Ba8Ca (I4/mmm), (100) surface, 19.1 Å film by PBEsol -> theoretical E_gap 0.0 eV
In6Sn (R-3), (10-10) surface, 8.1 Å film by PBEsol (remark: doubtful) -> vacuum work function 3.9 eV
trirutile O₆V₂W, (100) face, 4.6 Å film by HSE12s -> E_vac − E_VBM 7.5 eV
CoAu3Al6 (P3m1), neutral Co-on-Au antisite (next to 7 Al), 40-atom cell by PBEsol -> electronic density of states near the Fermi level (within about 0.4 eV) 0.234 states/eV per atom
orthorhombic Ga₃Y₄Zn (Pmm2) by r2SCAN -> electronic density of states near the Fermi level (within about 0.4 eV) 0.809 states/eV per atom
monoclinic CuO₂Rb (C2/c), (100) face, 9.6 Å film by r2SCAN -> avg. NN distance rNN 2.073 Å, slab thickness between the outermost nuclei 8.555 Å, minimum interatomic distance 1.817 Å
MgAgAs-type GePtTi, chromium dopant on a germanium site (Cr_Ge), 1 in 8 by r2SCAN -> unit-cell edge length a 5.965 Å, average distance from the dopant site to its 4 nearest neighbors 2.575 Å, lattice volume change on a per-atom basis 0.907 %
monoclinic Hf₂Pt₃Se₅Te₅ (Cm), arsenic dopant on a selenium site (As_Se) (site 1 of 5), 1 in 10 by r2SCAN (remark: doubtful: it includes the strain energy of another functional's geometry) -> substitution energy E_sub 0.1 eV
tetragonal In₂LaPd₄ (I4/mmm), (101) face, 4.4 Å film by r2SCAN -> avg. NN distance rNN 2.741 Å, slab thickness between the outermost nuclei 2.558 Å, minimum interatomic distance 2.691 Å
L12 FePd₃ (Pm3̄m), rhodium dopant on an iron site (Rh_Fe), 1 in 8 by HSE12s (remark: doubtful) -> total spin magnetic moment of the cell 34.68 μB
monoclinic Hf₃S₂SeTe₃ (Cm), sheet, 1 layer by rVV10 -> vacuum work function 4.9 eV
monoclinic Ge₃Si₂ (C2/c), gallium dopant on a germanium site (Ga_Ge) (site 1 of 3), 1 in 18 by r2SCAN -> substitution energy E_sub 0.4 eV
tetragonal BNi₃ (I4̄), (100) face, 8.3 Å film by PBEsol -> vacuum work function 4.9 eV
orthorhombic Mo₆VW₅ (Immm), (001) face, 19.9 Å film by PBEsol (remark: doubtful) -> electronic density of states near the Fermi level (within about 0.2 eV) 0.620 states/eV per atom
CuIrGeS4 (Imma), neutral Ir-on-Ge antisite, 28-atom cell by SOGGA11 (remark: doubtful) -> total spin magnetic moment of the cell 0.000 μB, largest local magnetic moment (spin contribution) 0.000 μB
CsAgS3 (C2/c) by LDA -> theoretical width of the largest electronic gap close to EF 0.957 eV, theoretical E_LUMO − E_HOMO 0.957 eV
cubic NiPdSb (F4̄3m), (110) face, 10.4 Å film by LDA -> vacuum work function 5.0 eV
tetragonal InSe₃Y₄ (I4/mmm), neutral indium-site vacancy (V_In), 32-atom cell by r2SCAN -> mean radial displacement of the defect's first coordination shell (positive outward) 0.003 Å, largest displacement of a host atom 0.045 Å
monoclinic Bi₂MnS₄ (C2/m), neutral bismuth-site vacancy (V_Bi) (6-fold site), 28-atom cell, from the pure elements by r2SCAN (remark: not the ground state) -> defect formation enthalpy ΔHf 2.5 eV
Ga5Al3P5As3 (Pm) by WC -> theoretical width of the largest electronic gap close to EF 0.429 eV, theoretical E_LUMO − E_HOMO 0.429 eV
In4Al3P2As5 (Cm), Si substituting for As (site 1 of 5), 1 in 15 by r2SCAN -> theoretical width of the largest electronic gap close to EF 0.892 eV, theoretical E_LUMO − E_HOMO 0.000 eV
tetragonal CNZr₄ (I4₁md), (110) face, 8.1 Å film by r2SCAN -> vacuum work function 3.1 eV
hexagonal PtScY (P6̄2m), (101̄0) face, 6.1 Å film by HSE06 -> electronic density of states near the Fermi level (within about 0.2 eV) 1.008 states/eV per atom
tetragonal Ga₄Mn₅V (P4/mmm) by PBEsol -> bulk elastic modulus 146 GPa